Simulation summary

r²SCAN predicts that NaPTeO5 (No. 2) has a volume of 13.3 Å³/atom.
r2SCAN+U predicts that TiVO3 (No. 161) has a formation energy of -2.89 eV/atom.
r²SCAN predicts that Be2Si2As3P (No. 5) has a formation energy of -0.33 eV/atom.
r²SCAN gives HfTi2Ge (No. 63) a logarithmic mean energy of the phonons that couple in r2SCAN of 14.8 meV, a London penetration depth without defects in r2SCAN of 72 nm, a coherence length without defects of 1228 nm and a product of λ and the phonons' mean square energy in r2SCAN of 146 meV².
r²SCAN predicts that O3-NaScO2 (No. 166) has an electronic permittivity by r2SCAN of 3.56.
linear response in r2SCAN gives Ti2SiAs3 (No. 115) an electron-phonon coupling λ of 0.43.
r2SCAN+rVV10 predicts that Al2GeSe (I-42d) has a density of 3.64 g/cm³, an energy above competing phases of 20 meV/atom and a cohesive energy of 3.99 eV/atom.
r2SCAN+rVV10 gives ScTe5 (No. 63) a volume of 33.5 Å³/atom.
r²SCAN gives the (111) surface of antiperovskite Sc3InN (Pm-3m) a surface energy of 1.80 J/m2.
r2SCAN+rVV10 predicts that the (10-2) surface of La2OSe2 (P21/c) has a surface energy of 0.81 J/m2.
PBEsol, for the best-conducting or the mean polarisation gives La3SbSe2 (No. 71) (wavelength: 633, thickness: 10) an energy of the lowest plasmon for the best-conducting or the mean polarisation of 1.32 eV.
r²SCAN predicts that the (0001) surface of CoRu3 (No. 194) has a work function of 4.99 eV.
r2SCAN+DMFT at 600 K with no U on the anions predicts that ScTi2N2 (No. 71) has a weight of the conductivity under 0.5 eV by DMFT, as a share of the bands' of 93 %, a daylight transmittance of a metal's 10 nm film by DMFT of 32 %, a solar absorptance of a flat surface by DMFT of 49.5 %, an absorption coefficient at 5000 nm by DMFT of 35.5 per μm, a reflectance at 5000 nm by DMFT of 92 % and a paramagnet's gap in DMFT's optics of 0.0 eV.
HSE predicts that Mg2ZnO3 (No. 164) (temperature: 300) has a lattice thermal conductivity along c at 300 K by the Boltzmann equation in HSE06 of 8.75 W/(m K).
r2SCAN with the coupling to phonons gives Zr3GeO (Cmcm) a Sommerfeld coefficient γ in r2SCAN, with any correction for spin-orbit coupling of 5.50 mJ/(mol K²).
r2SCAN+rVV10 gives Sc4AsTe3 (P-3m1) a density of 5.55 g/cm³, an energy above competing phases of 10 meV/atom, a cohesive energy of 4.86 eV/atom and a states at Fermi level of 0.49 per eV per atom.
r2SCAN+rVV10 gives LiAu2Ga2 (No. 164) a density of 10.45 g/cm³, an energy above competing phases of -7 meV/atom, a cohesive energy of 3.44 eV/atom and a states at Fermi level of 0.21 per eV per atom.
r2SCAN+rVV10 predicts that AgAsS (No. 62) has a magnetic moment of 0.00 μB/atom.
r²SCAN predicts that the (0 0 1) surface of CuAu-ordered CuGaTe2 (remark: may be polar) has a surface energy of 0.92 J/m2.
r²SCAN gives Y2CuAl3 (Cm) a largest atomic moment of 0.10 μB, a magnetisation of 0.05 T, a size of the spin polarisation at Fermi level of 35 % and a lead of parallel spins over the best other order of 6 meV per magnetic atom.
r2SCAN+rVV10 gives CdZnSeS (No. 160) a lattice thermal conductivity along a at 300 K by the Boltzmann equation in r2SCAN of 10.07 W/(m K), a lattice thermal conductivity along b at 300 K by the Boltzmann equation in r2SCAN of 10.07 W/(m K), a lattice thermal conductivity along c at 300 K by the Boltzmann equation in r2SCAN of 8.50 W/(m K), a free path beyond which half of the heat is carried at 300 K by the Boltzmann equation in r2SCAN of 90.2 nm, a mean lattice thermal conductivity with one isotope of each element at 300 K by the Boltzmann equation in r2SCAN of 9.91 W/(m K) and a share of the heat-carrying phonons' scattering that is by four-phonon collisions at 300 K by the Boltzmann equation in r2SCAN of 24.0 %.
r²SCAN predicts that Ni4Cu3Si (No. 139) has a density of 8.72 g/cm³, an energy above competing phases of 53 meV/atom, a cohesive energy of 4.54 eV/atom and a states at Fermi level of 0.39 per eV per atom.
Boltzmann equation in the hybrid HSE06 predicts that CuHg2GaS4 (No. 82) has a share of the lattice thermal conductivity that is tunnelling between modes at 300 K by the Boltzmann equation in HSE06 of 7.00 %, a ratio of the best direction's lattice thermal conductivity to the worst's at 300 K by the Boltzmann equation in HSE06 of 1.13, a lattice thermal conductivity in its worst direction at 300 K by the Boltzmann equation in HSE06 of 1.32 W/(m K), a mean width of the phonons, as a share of their frequency, at 300 K by the Boltzmann equation in HSE06 of 3.60 % and a mean lattice thermal conductivity in HSE06 at 300 K of 1.43 W/(m K).
r²SCAN gives Ti8SnSi7 (No. 2) a volume of 15.4 Å³/atom.
PBEsol+U+V (U and V by linear response) predicts that V3MoO6 (R3) (element: V) has a largest moment of an atom by PBEsol+U+V of 1.55 μB.
r2SCAN+rVV10 predicts that BaPd2Ga (No. 59) has a magnetic moment of 0.00 μB/atom.
r2SCAN+U predicts that K2LiCuF6 (No. 225) has a largest atomic moment of 1.22 μB, a magnetisation of 0.00 T and a lead of parallel spins over the best other order of -6 meV per magnetic atom.
r²SCAN predicts that BaAgSeF (No. 129) has a magnetic moment of 0.00 μB/atom.
HSE predicts that Y2GaTe (R-3m) has a magnetic moment of 0.00 μB/atom.
r2SCAN+DMFT at 600 K with J = 1.2 eV and a fixed double counting, paramagnetic, with an assumed rate for phonons predicts that MnCoGe (No. 186) (j: 1.2, double counting: fixed, bands: r2scan, kelvin: 600) has a paramagnet's resistivity at 600 K by DMFT of 121 μΩ cm and a paramagnet's Seebeck coefficient at 600 K by DMFT of 8 μV/K.
r2SCAN, without spin-orbit coupling, over all directions gives palmierite-type Sr3V2O8 an electron effective mass of 2.52 m_e.
r2SCAN+rVV10 gives LaPdIn (P-62m) a volume of 23.8 Å³/atom.